MgZrP2 (magnesium zirconium phosphide) (space group R-3m) | r2SCAN | second-order elastic constant C11: 179 GPa | second-order elastic constant C12: 50.4 GPa | second-order elastic constant C13: 59.4 GPa | second-order elastic constant C33: 150 GPa | second-order elastic constant C44: 49.8 GPa | second-order elastic constant C14: 10.0 GPa
CuZnPdO4 (space group Imma) | r2SCAN | second-order elastic constant C11: 249 GPa | second-order elastic constant C12: 107 GPa | second-order elastic constant C13: 136 GPa | second-order elastic constant C22: 301 GPa | second-order elastic constant C23: 134 GPa | second-order elastic constant C33: 220 GPa
NiIrO4 (nickel iridium oxide) (space group Cmmm) | r2SCAN | average spin moment per Ni atom including induced moments: 1.67 μB | average spin moment per Ir atom including induced moments: 0.53 μB
LaYIr2Al (space group Imm2) | r2SCAN | reflectivity at 450 nm: 44 % | reflectivity at 550 nm: 42 % | reflectivity at 633 nm: 49 % | reflectivity at 650 nm: 51 %
Ba2Au4ZnGe3 (space group P-4m2) | r2SCAN | abs. cross section per particle volume (small sphere in water, 400–700 nm): 19 μm²/μm³ | abs. cross section per particle volume (small sphere in water, 700–1350 nm): 6.6 μm²/μm³
Cs2KGaH6 (cesium potassium gallium hydride) (space group Fm-3m) | r2SCAN | electron effective mass for density of states calculations: 0.37 mₑ | effective density of states at the conduction band edge at 300 K: 5.6e+18 per cm³ | ΔE to next CB: 3.69 eV | mh*: 6.4 mₑ | hole DOS mass mdh: 21 mₑ | NV (300 K): 2.5e+21 per cm³
K4Sn3Se8 (potassium tin selenide) (space group Ccce) | r²SCAN+rVV10 shifted to the HSE06 gap | RI at 589 nm (along a): 2.50 | b-axis refractive index at 589 nm: 2.75 | refractive index along the c axis at 589 nm: 2.50
Nb3W2B6 (niobium tungsten boride) (space group Cmmm) | r2SCAN | mean Bader basin volume V_Bader of Nb: 11.7 Å3 | mean Bader basin volume V_Bader of W: 13.9 Å3 | mean Bader basin volume V_Bader of B: 8.6 Å3
Ce2I3Cl3 (space group P-6) | r²SCAN+U | electron effective mass for density of states calculations: 27 mₑ | effective density of states at the conduction band edge at 300 K: 3.5e+21 per cm³ | E(next same-spin CB) − E(lowest CB): 0.00 eV | spin splitting between the conduction band edges: 0.82 eV | mh*: 8.1 mₑ | hole DOS mass mdh: 6.5 mₑ
FeB2O4 (space group P-1) | r²SCAN+U | second-order elastic constant C44: 70.5 GPa | second-order elastic constant C55: 126 GPa | second-order elastic constant C66: 91.3 GPa | second-order elastic constant C14: -22.0 GPa | second-order elastic constant C15: -2.2 GPa | second-order elastic constant C16: 3.3 GPa
Mn3Se2S2 (space group P-1) | r2SCAN | heat of formation: -0.9 eV per atom
KLaZrO4 (potassium lanthanum zirconium oxide) (space group P-42_1m) | r2SCAN | electron mass m* in the basal (ab) plane: 0.58 mₑ
Th4NpS10 (thorium neptunium sulfide) (space group I4/m) | r2SCAN | mean atomic volume: 24 Å3/atom
CrP2O6 (space group C2/c) | r²SCAN+U | electron effective mass for density of states calculations: 18 mₑ | effective density of states at the conduction band edge at 300 K: 1.9e+21 per cm³ | E(next same-spin CB) − E(lowest CB): 0.00 eV | mh*: 22 mₑ | hole DOS mass mdh: 17 mₑ | NV (300 K): 1.7e+21 per cm³
ScMgNiZn intermetallic (space group F-43m) | r2SCAN | mean atomic volume: 16 Å3/atom
GaNb(PO4)2(SO4) (space group Cc) | r2SCAN | me*: 4.50 mₑ
Rb2Tl2PtO6 (space group C2/m) | r2SCAN | EFG Vzz (Rb): -9.82 ×10²¹ V/m² | EFG asymmetry parameter η at the Rb site: 0.14 | Rb NQCC (absolute value): 31.7 MHz | highest Rb NQR frequency: 15.9 MHz | EFG Vzz (Tl): 22.7 ×10²¹ V/m² | EFG asymmetry parameter η at the Tl site: 0.03
C21H21ClO3Sn (space group R3) | r²SCAN+rVV10 | mean Bader basin volume V_Bader of Sn: 18.0 Å3 | mean Bader basin volume V_Bader of H: 6.5 Å3 | mean Bader basin volume V_Bader of C: 11.2 Å3 | mean Bader basin volume V_Bader of O: 14.2 Å3 | mean Bader basin volume V_Bader of Cl: 35.0 Å3
CoZnGe (cobalt zinc germanide) (space group P4_2/mmc) | r2SCAN | unscreened free-electron (Drude) plasma energy: 5.68 eV | minimum unscreened plasma energy over polarizations: 4.34 eV | lowest plasmon frequency: 16.54 eV | solar absorptance αs (opaque): 47 % | visible light transmittance of a 10 nm film: 46 % | width of the hyperbolic region: 0.00 eV
horváthite-(Y) (NaY(CO3)F2) | r2SCAN | splitting of the top two valence bands: 0.00 eV
calcium pyroarsenate (space group P-1) | r2SCAN | average net Bader charge per Ca atom: 1.66 e | average net Bader charge per As atom: 2.83 e | average net Bader charge per O atom: -1.28 e
Na2H2Te (space group C2/c) | r2SCAN | smallest hydrogen–hydrogen separation d_min: 0.75 Å | nearest-neighbour Na–H distance: 2.98 Å | nearest-neighbour Na–Te distance: 3.18 Å
RbFe(HPO3)2 (space group P6_3mc) | r²SCAN+U | first-order pressure coefficient of the electronic gap: 35.0 meV/GPa | computed dE_g/d ln V: -1.30 eV | computed logarithmic volume derivative of the minimum direct bandgap: -1.30 eV | logarithmic derivative of the magnetic moment with respect to volume: 0.00 | modulus of hydrostatic compression: 37.3 GPa
Pt2AuGa intermetallic (space group P4/mmm) | r2SCAN | second-order elastic constant C11: 282 GPa | second-order elastic constant C12: 159 GPa | second-order elastic constant C13: 176 GPa | second-order elastic constant C33: 283 GPa | second-order elastic constant C44: 81.0 GPa | second-order elastic constant C66: 83.9 GPa
C18H12N2O (space group Pc) | r²SCAN+rVV10 | average net Bader charge per C atom: 0.16 e | average net Bader charge per H atom: 0.08 e | average net Bader charge per O atom: -1.23 e | average net Bader charge per N atom: -1.30 e
MgPd4Al3 intermetallic (space group P4/mmm) | r2SCAN | abs. cross section per particle volume (small sphere in water, 400–700 nm): 38 μm²/μm³ | abs. cross section per particle volume (small sphere in water, 700–1350 nm): 1.1 μm²/μm³
Rh3PtSn4 intermetallic (space group Pm) | r2SCAN | density of electronic states at εF: 0.37 per eV per atom
EuMgGa3 intermetallic (space group I-4m2) | r2SCAN | worst-axis resistivity scaling figure of merit ρ0 × λ: 34.9 ×10⁻¹⁶ Ω m² | current spin polarization: -34 %
ZrNb2Mo (space group P4/mmm) | r2SCAN | average net Bader charge per Zr atom: 0.72 e | average net Bader charge per Nb atom: -0.03 e | average net Bader charge per Mo atom: -0.66 e
La3Zn4Sn4 intermetallic (space group Immm) | r2SCAN | computed energy gap: 0.0 eV
Cs2Th(BO3)2 (space group R-3m) | HSE06 | computed smallest valence-to-conduction band separation at the same k-point: 5.80 eV | computed electronic band gap Eg with SOC included: 5.80 eV | computed min. direct gap (incl. SOC): 5.80 eV
YNi3Be2 intermetallic (space group P6/mmm) | r2SCAN | color coordinate L*: 84 | CIELAB a* (+ red, − green): 1 | yellowness (b*): 18 | chroma (C*ab): 18